Relaxed structures from a DFT study of these cases:
- the reaction Zr(hfac)2* + F* + Hhfac(g) → Zr(hfac)3* + HF(g) at a top Zr atom (originally bonded to 6 F) on amorphous ZrF4
- the reaction Zr(hfac)3* + F* → Zr vacancy + ZrF(hfac)3(g) at a top Zr atom (originally bonded to 6 F) on amorphous ZrF4
- the reaction Zr* + 4 F* → Zr vacancy + ZrF4(g) at a top Zr atom (originally bonded to 6 F) on amorphous ZrF4
- the reaction Zr* + 4 F* + 3 Hhfac(g) → Zr vacancy + ZrF(hfac)3(g) + 3 HF(g) at a top Zr atom (originally bonded to 6 F) on amorphous ZrF4
- a top Zr atom (originally bonded to 6 F) carrying 2 hfac (the surface has 2 F fewer) on amorphous ZrF4
- a top Zr atom (originally bonded to 6 F) carrying 3 hfac (the surface has 3 F fewer) on amorphous ZrF4

They can include metastable forms and reference structures, such as a clean host or a free molecule. Learned potentials proposed many of the starting structures, and made any amorphous part.

A slab (C15F99H3O6Zr21), relaxed in r2SCAN+rVV10 with the first 29 atoms held:
144
Lattice="11.8 0 0 0 11.8 0 0 0 32.5" pbc="T T F"
F 5.17 3.667 6
F 0.532 4.225 6.299
F 5.885 0.834 6.603
F 3.021 1.759 6.646
F 0.841 9.251 6.901
F 9.832 0.775 7.142
Zr 4.769 2.257 7.186
F 8.232 7.753 7.41
F 10.081 3.403 7.685
F 5.358 6.38 7.696
F 0.776 6.566 7.722
Zr 11.765 4.638 8.037
F 10.121 5.927 7.964
F 6.467 2.883 8.49
F 3.026 7.664 8.563
Zr 1.106 8.451 8.568
F 0.235 2.608 8.72
F 3.941 3.478 8.74
F 10.767 8.273 8.673
F 2.725 10.107 8.707
Zr 10.246 1.605 8.767
F 4.37 0.72 8.857
F 1.751 4.505 8.991
F 11.655 0.06 9.06
Zr 8.93 7.241 9.077
F 4.989 9.115 9.229
Zr 4.928 7.051 9.395
F 8.822 0.213 9.552
F 8.221 5.291 9.582
F 6.935 7.467 9.738
F 8.894 2.815 9.785
F 8.558 9.294 9.777
Zr 4.141 10.899 9.957
F 11.156 4.906 10.099
F 5.795 5.212 10.108
F 3.441 5.864 10.089
F 0.65 9.708 10.087
F 6.315 10.943 10.056
Zr 7.017 3.535 10.33
F 0.818 7.126 10.255
F 2.116 2.263 10.535
Zr 3.089 3.886 10.63
F 2.27 11.634 10.593
F 10.883 1.41 10.847
F 5 3.047 10.923
F 9.981 7.082 10.878
F 7.034 1.685 11.036
Zr 8.128 10.832 11.073
Zr 0.302 11.554 11.086
F 10.307 10.595 11.157
F 3.595 9.56 11.415
F 1.447 4.816 11.481
F 4.922 7.457 11.474
F 4.511 0.27 11.615
Zr 11.643 6.108 11.794
F 7.7 4.125 12.13
F 8.931 0.396 12.356
F 3.908 4.74 12.392
F 2.47 7.323 12.358
F 8.372 9.278 12.358
F 10.032 5.057 12.502
F 0.843 10.196 12.523
F 6.628 11.076 12.512
F 0.727 0.944 12.671
F 11.606 7.956 12.681
F 2.286 2.896 13.14
F 8.176 6.752 13.054
Zr 3.959 8.294 13.14
F 6.104 8.397 13.41
F 5.077 2.521 13.636
F 0.443 5.509 13.593
Zr 5.288 0.453 13.67
F 4.48 10.246 13.69
F 3.233 0.654 13.919
F 9.208 2.749 13.858
F 6.265 4.897 13.956
F 10.604 10.917 13.956
F 7.204 1.175 14.103
Zr 8.418 4.859 14.058
F 4.338 6.675 14.245
F 2.32 8.923 14.317
Zr 9.251 0.724 14.449
Zr 7.936 8.456 14.367
Zr 0.221 9.373 14.402
Zr 4.235 4.396 14.468
Zr 1.526 1.663 14.568
F 9.99 8.586 14.571
F 8.234 10.594 14.575
F 11.188 1.363 14.835
F 1.157 11.258 14.797
F 0.603 3.465 15.015
F 2.438 5.237 14.954
F 10.242 5.25 15.006
F 0.373 7.389 15.005
F 3.28 2.823 15.354
F 8.105 6.619 15.359
F 5.306 0.132 15.515
F 7.955 3.976 15.674
Zr 0.416 5.418 15.844
F 6.812 8.821 15.84
F 4.919 4.739 16.189
F 8.907 0.783 16.283
O 0.113 9.521 16.424
O 1.804 1.377 16.591
O 1.879 6.845 16.876
O 10.987 3.904 17.084
F 9.207 8.592 17.14
O 11.005 6.586 17.152
F 3.175 11.056 17.153
O 1.593 4.302 17.308
F 4.457 7.92 17.363
C 2.467 1.468 17.665
C 9.881 6.413 17.735
C 2.16 7.676 17.746
C 0.426 9.487 17.663
C 9.996 4.038 17.83
C 3.314 0.232 18.048
F 4.602 0.573 18.127
C 9.308 5.226 18.096
C 9.178 7.703 18.147
F 10.278 10.766 18.117
F 8.255 2.497 18.288
C 3.597 7.509 18.302
C 1.38 8.728 18.288
F 0.387 11.742 18.314
F 10.299 1.755 18.4
C 1.884 3.763 18.389
F 7.911 7.511 18.498
C 11.535 10.579 18.499
C 2.476 2.505 18.575
C 9.514 2.801 18.61
H 8.381 5.204 18.646
F 3.855 6.226 18.575
F 9.823 8.254 19.191
H 1.651 9.046 19.285
F 2.954 11.55 19.254
F 3.815 8.222 19.413
H 2.919 2.306 19.542
F 1.13 5.769 19.452
C 1.516 4.511 19.691
F 11.558 10.31 19.807
F 9.535 3.079 19.93
F 0.479 3.876 20.265
F 2.525 4.533 20.564

A slab (C15F99H3O6Zr21), relaxed in r2SCAN+rVV10 with the first 29 atoms held:
144
Lattice="11.8 0 0 0 11.8 0 0 0 32.5" pbc="T T F"
F 5.17 3.667 6
F 0.532 4.225 6.299
F 5.885 0.834 6.603
F 3.021 1.759 6.646
F 0.841 9.251 6.901
F 9.832 0.775 7.142
Zr 4.769 2.257 7.186
F 8.232 7.753 7.41
F 10.081 3.403 7.685
F 5.358 6.38 7.696
F 0.776 6.566 7.722
Zr 11.765 4.638 8.037
F 10.121 5.927 7.964
F 6.467 2.883 8.49
F 3.026 7.664 8.563
Zr 1.106 8.451 8.568
F 0.235 2.608 8.72
F 3.941 3.478 8.74
F 10.767 8.273 8.673
F 2.725 10.107 8.707
Zr 10.246 1.605 8.767
F 4.37 0.72 8.857
F 1.751 4.505 8.991
F 11.655 0.06 9.06
Zr 8.93 7.241 9.077
F 4.989 9.115 9.229
Zr 4.928 7.051 9.395
F 8.822 0.213 9.552
F 8.221 5.291 9.582
F 6.935 7.467 9.738
F 8.894 2.815 9.785
F 8.558 9.294 9.777
Zr 4.141 10.899 9.956
F 11.155 4.907 10.099
F 5.796 5.212 10.108
F 3.443 5.863 10.09
F 0.65 9.707 10.087
F 6.315 10.943 10.055
Zr 7.018 3.535 10.331
F 0.819 7.127 10.255
F 2.117 2.26 10.529
Zr 3.088 3.885 10.631
F 2.27 11.633 10.594
F 10.882 1.41 10.846
F 5 3.048 10.923
F 9.981 7.082 10.878
F 7.033 1.685 11.037
Zr 8.128 10.832 11.073
Zr 0.301 11.553 11.085
F 10.307 10.593 11.157
F 3.596 9.56 11.415
F 1.446 4.817 11.48
F 4.924 7.458 11.474
F 4.511 0.272 11.614
Zr 11.643 6.108 11.794
F 7.7 4.125 12.131
F 8.933 0.396 12.356
F 3.905 4.737 12.395
F 2.472 7.324 12.359
F 8.372 9.278 12.358
F 10.033 5.057 12.503
F 0.845 10.194 12.522
F 6.629 11.078 12.511
F 0.721 0.941 12.672
F 11.606 7.956 12.681
F 2.275 2.889 13.129
F 8.179 6.753 13.054
Zr 3.961 8.297 13.14
F 6.105 8.398 13.412
F 5.079 2.526 13.636
F 0.445 5.51 13.592
Zr 5.289 0.457 13.668
F 4.481 10.249 13.688
F 3.235 0.657 13.918
F 9.212 2.75 13.857
F 6.268 4.902 13.958
F 10.606 10.918 13.956
F 7.206 1.177 14.101
Zr 8.423 4.86 14.058
F 4.342 6.677 14.246
F 2.323 8.925 14.317
Zr 9.253 0.725 14.448
Zr 7.939 8.457 14.367
Zr 0.223 9.374 14.402
Zr 4.242 4.404 14.472
Zr 1.526 1.664 14.564
F 9.992 8.587 14.572
F 8.236 10.595 14.575
F 11.189 1.364 14.839
F 1.16 11.259 14.797
F 0.605 3.467 15.014
F 2.44 5.242 14.952
F 10.245 5.251 15.006
F 0.376 7.39 15.005
F 3.279 2.83 15.345
F 8.108 6.619 15.359
F 5.307 0.134 15.513
F 7.958 3.975 15.672
Zr 0.42 5.419 15.843
F 6.817 8.821 15.842
F 4.923 4.743 16.195
F 8.907 0.784 16.282
O 0.117 9.522 16.423
O 1.812 1.38 16.588
O 1.885 6.849 16.875
O 10.991 3.905 17.085
F 9.211 8.594 17.143
O 11.009 6.587 17.153
F 3.18 11.058 17.152
O 1.599 4.305 17.306
F 4.462 7.916 17.353
C 2.474 1.47 17.662
C 9.886 6.415 17.737
C 2.166 7.68 17.744
C 0.43 9.49 17.662
C 10 4.039 17.831
C 3.32 0.235 18.046
F 4.608 0.575 18.126
C 9.313 5.227 18.096
C 9.185 7.705 18.15
F 10.283 10.769 18.116
F 8.258 2.5 18.288
C 3.604 7.515 18.298
C 1.386 8.732 18.287
F 0.392 11.746 18.309
F 10.3 1.755 18.399
C 1.889 3.766 18.387
F 7.918 7.513 18.504
C 11.54 10.583 18.497
C 2.482 2.508 18.573
C 9.517 2.802 18.61
H 8.386 5.206 18.648
F 3.86 6.234 18.582
F 9.833 8.257 19.192
H 1.658 9.051 19.283
F 2.959 11.554 19.252
F 3.827 8.238 19.402
H 2.924 2.308 19.54
F 1.132 5.77 19.45
C 1.52 4.512 19.689
F 11.565 10.317 19.805
F 9.539 3.079 19.93
F 0.483 3.877 20.262
F 2.528 4.535 20.563

A slab (C15F99H3O6Zr21), relaxed in r2SCAN+rVV10 with the first 29 atoms held:
144
Lattice="11.8 0 0 0 11.8 0 0 0 32.5" pbc="T T F"
F 5.17 3.667 6
F 0.532 4.225 6.299
F 5.885 0.834 6.603
F 3.021 1.759 6.646
F 0.841 9.251 6.901
F 9.832 0.775 7.142
Zr 4.769 2.257 7.186
F 8.232 7.753 7.41
F 10.081 3.403 7.685
F 5.358 6.38 7.696
F 0.776 6.566 7.722
Zr 11.765 4.638 8.037
F 10.121 5.927 7.964
F 6.467 2.883 8.49
F 3.026 7.664 8.563
Zr 1.106 8.451 8.568
F 0.235 2.608 8.72
F 3.941 3.478 8.74
F 10.767 8.273 8.673
F 2.725 10.107 8.707
Zr 10.246 1.605 8.767
F 4.37 0.72 8.857
F 1.751 4.505 8.991
F 11.655 0.06 9.06
Zr 8.93 7.241 9.077
F 4.989 9.115 9.229
Zr 4.928 7.051 9.395
F 8.822 0.213 9.552
F 8.221 5.291 9.582
F 6.935 7.471 9.725
F 8.903 2.825 9.78
F 8.572 9.297 9.796
Zr 4.127 10.887 9.952
F 6.307 10.953 10.044
F 11.183 4.875 10.115
F 5.782 5.216 10.107
F 3.426 5.899 10.125
F 0.644 9.723 10.09
F 0.799 7.113 10.235
Zr 7.029 3.531 10.334
F 2.247 11.694 10.507
Zr 3.11 3.908 10.576
F 10.874 1.445 10.849
F 2.132 2.3 10.81
F 5.019 3.041 10.849
F 9.985 7.04 10.896
F 7.053 1.676 11.007
Zr 8.092 10.831 11.085
Zr 0.311 11.614 11.084
F 10.312 10.647 11.205
F 3.521 9.502 11.343
F 4.972 7.459 11.474
F 4.435 0.198 11.626
F 1.437 4.729 11.552
Zr 11.704 6.107 11.844
F 7.689 4.115 12.154
F 2.448 7.236 12.171
F 8.842 0.363 12.408
F 3.832 4.561 12.394
F 8.3 9.25 12.353
F 0.908 10.332 12.516
F 6.546 11.036 12.516
F 11.643 8.066 12.645
F 0.726 1.027 12.707
F 10.106 5.061 12.659
F 8.046 6.652 13.048
Zr 3.863 8.201 13.083
F 4.965 2.326 13.344
F 6.008 8.357 13.54
F 0.521 5.877 13.645
F 4.301 10.154 13.639
Zr 5.132 0.336 13.716
F 9.06 2.615 13.843
F 3.069 0.611 13.943
F 6.201 4.939 14.004
F 10.47 10.866 13.979
F 2.547 3.026 14.064
Zr 8.458 4.737 14.111
F 4.18 6.551 14.127
F 2.139 8.76 14.141
F 7.049 1.055 14.209
Zr 7.902 8.316 14.349
Zr 0.108 9.373 14.276
Zr 4.32 4.207 14.444
F 9.968 8.439 14.45
Zr 9.059 0.628 14.529
F 8.132 10.457 14.635
F 11.011 1.306 14.814
Zr 1.32 1.49 14.778
F 0.967 11.162 14.928
F 10.189 4.629 15.26
F 8.34 6.464 15.331
F 0.546 3.284 15.501
F 5.138 11.721 15.541
F 7.681 3.824 15.577
F 4.989 3.004 15.747
F 3.221 4.953 15.794
F 6.926 8.491 15.953
F 0.237 8.752 16.031
F 8.771 0.749 16.371
F 2.113 1.186 16.438
F 2.842 7.842 16.572
Zr 11.361 4.322 17.125
F 9.423 8.839 17.082
O 1.04 5.853 17.228
F 11.167 11.394 17.256
O 10.422 6.259 17.423
O 11.096 2.165 17.5
O 9.273 3.864 17.665
C 2.6 7.515 17.849
C 2.062 6.082 17.943
F 7.067 2.508 18.013
O 1.417 3.382 17.954
C 9.385 6.66 18.02
F 5.96 4.369 18.187
C 8.329 4.52 18.164
C 9.369 8.176 18.258
F 1.71 8.376 18.347
F 4.015 2.149 18.425
C 8.321 5.886 18.445
C 10.906 0.022 18.498
C 7.077 3.713 18.548
F 3.745 7.662 18.53
C 10.966 1.559 18.586
C 2.369 3.833 18.631
C 2.715 5.176 18.757
H 7.462 6.342 18.912
F 8.279 8.583 18.907
F 9.694 11.38 18.855
F 10.444 8.532 18.966
C 3.228 2.755 19.313
O 11.245 4.386 19.257
H 3.563 5.474 19.35
F 0.007 11.276 19.321
F 2.436 1.831 19.876
C 10.884 2.112 19.869
F 7.05 3.583 19.892
C 11.036 3.466 20.105
F 4.001 3.278 20.276
H 10.749 1.449 20.709
C 10.985 3.996 21.542
F 10.025 4.924 21.65
F 0.356 4.57 21.852
F 10.741 3.036 22.437

A slab (C15F99H3O6Zr21), relaxed in r2SCAN+rVV10 with the first 29 atoms held:
144
Lattice="11.8 0 0 0 11.8 0 0 0 32.5" pbc="T T F"
F 5.17 3.667 6
F 0.532 4.225 6.299
F 5.885 0.834 6.603
F 3.021 1.759 6.646
F 0.841 9.251 6.901
F 9.832 0.775 7.142
Zr 4.769 2.257 7.186
F 8.232 7.753 7.41
F 10.081 3.403 7.685
F 5.358 6.38 7.696
F 0.776 6.566 7.722
Zr 11.765 4.638 8.037
F 10.121 5.927 7.964
F 6.467 2.883 8.49
F 3.026 7.664 8.563
Zr 1.106 8.451 8.568
F 0.235 2.608 8.72
F 3.941 3.478 8.74
F 10.767 8.273 8.673
F 2.725 10.107 8.707
Zr 10.246 1.605 8.767
F 4.37 0.72 8.857
F 1.751 4.505 8.991
F 11.655 0.06 9.06
Zr 8.93 7.241 9.077
F 4.989 9.115 9.229
Zr 4.928 7.051 9.395
F 8.822 0.213 9.552
F 8.221 5.291 9.582
F 6.934 7.461 9.744
F 8.897 2.814 9.785
F 8.543 9.303 9.774
Zr 4.136 10.899 9.965
F 11.157 4.919 10.092
F 5.785 5.205 10.101
F 3.43 5.876 10.081
F 0.643 9.703 10.089
F 6.315 10.944 10.072
Zr 7.015 3.53 10.326
F 0.805 7.133 10.254
F 2.125 2.274 10.546
Zr 3.094 3.897 10.625
F 2.261 11.639 10.558
F 10.886 1.392 10.866
F 5.003 3.039 10.928
F 9.979 7.099 10.878
F 7.047 1.681 11.043
F 10.288 10.591 11.136
Zr 8.134 10.841 11.082
Zr 0.302 11.534 11.095
F 3.565 9.543 11.402
F 1.435 4.804 11.488
F 4.908 7.457 11.484
F 4.493 0.247 11.644
Zr 11.632 6.116 11.791
F 7.705 4.137 12.107
F 2.408 7.312 12.336
F 8.326 9.257 12.337
F 8.931 0.401 12.415
F 3.932 4.785 12.354
F 10.048 5.046 12.47
F 0.871 10.18 12.523
F 6.621 11.096 12.518
F 0.898 0.966 12.595
F 11.549 7.966 12.729
F 8.174 6.748 13.04
Zr 3.904 8.261 13.136
F 2.466 2.952 13.171
F 6.044 8.351 13.492
F 0.457 5.542 13.593
Zr 5.286 0.396 13.713
F 5.097 2.454 13.665
F 4.445 10.21 13.678
F 10.604 10.865 13.778
F 6.194 4.872 13.879
F 3.234 0.612 13.958
F 9.075 2.811 13.976
Zr 8.346 4.871 14.046
F 4.242 6.64 14.237
F 7.208 1.105 14.279
F 2.262 8.892 14.327
Zr 4.162 4.313 14.413
Zr 7.907 8.46 14.371
Zr 0.17 9.376 14.418
Zr 9.262 0.65 14.506
F 11.166 1.428 14.523
Zr 1.53 1.654 14.531
F 8.175 10.593 14.486
F 9.937 8.631 14.687
F 1.088 11.282 14.794
F 0.618 3.458 14.896
F 10.174 5.388 14.933
F 2.402 5.156 14.999
F 0.265 7.378 15.07
F 3.256 2.733 15.408
F 8.012 6.655 15.35
F 5.281 0.016 15.548
F 7.805 4.17 15.727
Zr 0.342 5.375 15.794
F 6.905 8.899 15.911
F 4.893 4.647 16.116
F 9.797 11.649 16.131
F 8.545 1.936 16.542
O 0.132 9.509 16.459
O 1.599 1.425 16.58
O 10.713 3.71 16.679
O 1.827 6.725 16.864
F 3.027 11.114 17.05
O 10.991 6.372 17.276
O 1.257 4.236 17.386
C 9.744 3.801 17.457
F 4.465 7.666 17.471
C 2.246 1.471 17.665
C 8.997 2.481 17.723
C 2.14 7.535 17.744
F 9.064 8.286 17.701
C 0.472 9.43 17.686
C 3.134 0.251 17.989
C 9.943 6.137 17.96
F 4.41 0.632 18.085
C 9.296 4.94 18.131
F 0.168 11.714 18.197
F 9.817 1.601 18.284
C 3.54 7.256 18.348
C 1.428 8.635 18.273
F 7.927 2.626 18.489
C 1.602 3.712 18.46
F 10.264 10.431 18.482
C 2.214 2.464 18.624
F 3.714 5.946 18.559
C 9.37 7.38 18.634
C 11.585 10.484 18.582
H 8.404 4.894 18.733
F 2.789 11.503 19.171
F 8.271 7.126 19.347
H 1.722 8.931 19.269
F 1.028 5.766 19.546
F 3.75 7.891 19.508
F 10.283 7.911 19.467
H 2.662 2.245 19.584
C 1.261 4.469 19.761
F 0.113 10.344 19.873
F 0.132 3.937 20.268
F 2.221 4.358 20.681

A slab (C15F99H3O6Zr21), relaxed in r2SCAN+rVV10 with the first 29 atoms held:
144
Lattice="11.8 0 0 0 11.8 0 0 0 32.5" pbc="T T F"
F 5.17 3.667 6
F 0.532 4.225 6.299
F 5.885 0.834 6.603
F 3.021 1.759 6.646
F 0.841 9.251 6.901
F 9.832 0.775 7.142
Zr 4.769 2.257 7.186
F 8.232 7.753 7.41
F 10.081 3.403 7.685
F 5.358 6.38 7.696
F 0.776 6.566 7.722
Zr 11.765 4.638 8.037
F 10.121 5.927 7.964
F 6.467 2.883 8.49
F 3.026 7.664 8.563
Zr 1.106 8.451 8.568
F 0.235 2.608 8.72
F 3.941 3.478 8.74
F 10.767 8.273 8.673
F 2.725 10.107 8.707
Zr 10.246 1.605 8.767
F 4.37 0.72 8.857
F 1.751 4.505 8.991
F 11.655 0.06 9.06
Zr 8.93 7.241 9.077
F 4.989 9.115 9.229
Zr 4.928 7.051 9.395
F 8.822 0.213 9.552
F 8.221 5.291 9.582
F 8.466 9.273 9.636
F 8.892 2.812 9.778
F 6.932 7.432 9.757
Zr 4.103 10.904 9.966
F 6.308 10.97 10.019
F 11.246 5.002 10.133
F 5.776 5.194 10.093
F 3.422 5.873 10.085
F 0.646 9.682 10.091
Zr 7.019 3.538 10.328
F 0.875 7.142 10.255
F 2.118 2.312 10.455
F 2.237 11.663 10.496
Zr 3.108 3.896 10.653
F 10.229 10.49 10.846
F 10.853 1.374 10.873
F 4.986 3.029 10.931
F 10.05 7.108 10.9
Zr 8.113 10.768 10.99
F 7.019 1.717 11.069
Zr 0.243 11.492 11.089
F 3.618 9.514 11.406
F 4.958 7.443 11.498
F 4.533 0.227 11.642
F 1.441 4.827 11.675
Zr 11.745 6.228 11.836
F 7.81 4.167 12.072
F 8.355 9.146 12.216
F 8.849 0.376 12.292
F 4.079 4.856 12.317
F 2.453 7.208 12.293
F 1.038 1.069 12.418
F 1.236 10.267 12.402
F 6.626 10.942 12.487
F 10.266 5.084 12.591
F 11.714 8.171 12.606
F 2.717 2.952 12.961
F 8.204 6.624 12.993
F 10.898 11.114 12.992
Zr 3.918 8.194 13.142
F 6.11 8.296 13.569
Zr 5.348 0.294 13.688
F 5.218 2.378 13.672
F 4.475 10.134 13.701
F 3.297 0.59 13.821
F 9.111 2.709 13.77
F 6.32 4.775 13.941
F 0.43 6.147 13.914
Zr 8.498 4.741 14.072
F 4.305 6.579 14.237
F 2.21 8.837 14.16
Zr 0.175 9.662 14.178
Zr 9.388 0.584 14.334
F 7.266 0.943 14.25
F 11.244 1.424 14.257
Zr 1.603 1.659 14.317
Zr 4.289 4.207 14.304
Zr 8.039 8.339 14.26
F 8.398 10.511 14.337
F 10.097 8.561 14.378
F 0.608 3.459 14.556
F 2.454 4.96 14.701
F 1.232 11.374 14.654
F 10.346 5.018 15.069
F 3.209 2.611 15.304
F 8.299 6.55 15.294
F 10.592 10.982 15.322
F 5.206 11.795 15.539
F 7.979 3.959 15.72
Zr 0.556 5.15 15.778
F 7.265 8.817 15.915
F 0.382 9.005 15.932
F 4.821 4.508 16.091
O 9.266 1.397 16.186
O 1.959 6.727 16.261
F 3.832 8.793 16.344
O 1.152 1.512 16.375
O 11.11 3.674 17.064
O 11.311 6.473 17.057
O 1.873 4.23 17.199
F 2.228 10.834 17.197
F 7.587 11.45 17.155
C 2.118 7.445 17.281
C 8.891 1.604 17.379
F 4.429 7.023 17.428
C 3.544 8.017 17.405
C 1.627 1.282 17.52
F 6.549 1.53 17.485
F 9.811 8.799 17.72
C 7.638 0.816 17.798
C 11.642 7.349 17.919
F 0.204 11.238 17.875
C 1.48 11.621 17.979
C 10.521 3.364 18.112
C 2.35 3.556 18.138
C 1.129 7.764 18.207
C 9.465 2.446 18.301
C 2.241 2.183 18.37
F 3.692 8.749 18.512
C 10.443 8.015 18.6
F 4.468 4.189 18.963
F 9.579 7.097 19.039
H 1.323 8.458 19.009
F 7.611 0.575 19.115
C 3.165 4.324 19.208
F 2.863 5.622 19.221
F 1.868 11.43 19.247
H 2.64 1.806 19.298
H 9.048 2.407 19.297
F 0.105 4.931 19.31
C 10.967 3.989 19.463
F 10.819 8.769 19.641
F 9.941 4.526 20.124
F 11.495 3.023 20.238
F 2.918 3.839 20.436

A slab (C15F99H3O6Zr21), relaxed in r2SCAN+rVV10 with the first 29 atoms held:
144
Lattice="11.8 0 0 0 11.8 0 0 0 32.5" pbc="T T F"
F 5.17 3.667 6
F 0.532 4.225 6.299
F 5.885 0.834 6.603
F 3.021 1.759 6.646
F 0.841 9.251 6.901
F 9.832 0.775 7.142
Zr 4.769 2.257 7.186
F 8.232 7.753 7.41
F 10.081 3.403 7.685
F 5.358 6.38 7.696
F 0.776 6.566 7.722
Zr 11.765 4.638 8.037
F 10.121 5.927 7.964
F 6.467 2.883 8.49
F 3.026 7.664 8.563
Zr 1.106 8.451 8.568
F 0.235 2.608 8.72
F 3.941 3.478 8.74
F 10.767 8.273 8.673
F 2.725 10.107 8.707
Zr 10.246 1.605 8.767
F 4.37 0.72 8.857
F 1.751 4.505 8.991
F 11.655 0.06 9.06
Zr 8.93 7.241 9.077
F 4.989 9.115 9.229
Zr 4.928 7.051 9.395
F 8.822 0.213 9.552
F 8.221 5.291 9.582
F 6.929 7.457 9.743
F 8.904 2.821 9.8
F 8.56 9.282 9.766
Zr 4.123 10.888 9.95
F 6.308 10.949 10.034
F 11.169 4.887 10.09
F 5.753 5.203 10.085
F 3.407 5.932 10.128
F 0.659 9.713 10.096
Zr 7.024 3.539 10.334
F 0.789 7.11 10.255
F 2.252 11.671 10.529
Zr 3.108 3.927 10.566
F 2.159 2.306 10.764
F 10.913 1.42 10.875
F 5.002 3.042 10.908
F 9.985 7.065 10.874
F 7.031 1.703 11.035
Zr 8.113 10.812 11.066
Zr 0.316 11.572 11.134
F 10.295 10.61 11.161
F 3.471 9.481 11.314
F 1.431 4.75 11.523
F 4.939 7.476 11.501
F 4.467 0.266 11.595
Zr 11.639 6.077 11.816
F 7.592 4.186 12.149
F 8.886 0.409 12.314
F 3.853 4.668 12.347
F 2.394 7.243 12.314
F 8.261 9.247 12.351
F 10.036 5.027 12.475
F 6.577 11.081 12.479
F 0.778 10.211 12.561
F 0.95 0.972 12.677
F 11.56 7.905 12.75
F 8.097 6.726 13.056
Zr 3.845 8.265 13.106
F 4.324 10.214 13.494
Zr 5.2 0.416 13.644
F 0.46 5.562 13.65
F 5.941 8.352 13.646
F 5.04 2.49 13.778
F 9.065 2.778 13.856
F 2.648 2.98 13.937
F 10.511 10.831 13.931
F 3.196 0.614 13.97
F 6.118 4.924 14.024
F 7.127 1.173 14.092
Zr 8.36 4.848 14.094
F 4.175 6.59 14.227
F 2.222 8.868 14.28
Zr 9.131 0.687 14.415
F 11.055 1.342 14.389
Zr 4.145 4.391 14.425
Zr 7.861 8.414 14.406
Zr 0.103 9.315 14.447
F 8.16 10.596 14.543
F 9.881 8.46 14.577
Zr 1.363 1.492 14.835
F 0.477 3.39 14.901
F 10.159 5.392 14.936
F 1.126 11.229 14.877
F 2.384 5.152 15.119
F 0.343 7.396 15.234
F 5.473 11.487 15.339
F 7.924 6.561 15.358
F 7.823 3.952 15.667
Zr 0.32 5.306 15.883
F 7.057 8.84 16.052
F 4.621 3.951 16.194
F 9.062 0.818 16.289
O 2.889 1.689 16.3
F 11.478 9.701 16.254
O 0.37 1.353 16.662
O 10.64 3.869 16.851
F 3.45 8.662 16.99
O 1.765 6.448 17.077
O 1.387 3.958 17.246
O 10.933 6.385 17.314
F 3.991 11.273 17.383
C 3.192 1.693 17.537
F 5.454 1.072 17.599
C 11.707 1.271 17.833
C 10.234 3.254 17.85
C 1.687 7.417 17.876
C 4.238 0.644 17.958
F 8.534 4.921 18.059
F 8.821 7.826 18.121
C 3.048 8.076 18.134
F 1.358 11.207 18.068
C 11.125 7.303 18.161
C 1.836 3.584 18.344
C 10.799 2.111 18.444
F 7.959 2.855 18.373
C 2.729 2.524 18.536
C 8.937 3.757 18.536
F 3.964 7.169 18.474
C 0.535 7.903 18.475
C 0.341 0.044 18.652
F 11.124 10.99 18.789
C 9.859 7.688 18.941
F 2.995 9.007 19.088
H 0.578 8.715 19.18
F 4.248 0.454 19.286
H 10.408 1.8 19.403
H 3.071 2.333 19.54
F 0.225 4.936 19.456
C 1.41 4.341 19.621
F 10.012 8.821 19.631
F 9.587 6.713 19.824
F 0.734 0.405 19.887
F 9.149 3.886 19.863
F 2.315 5.288 19.913
F 1.319 3.521 20.67
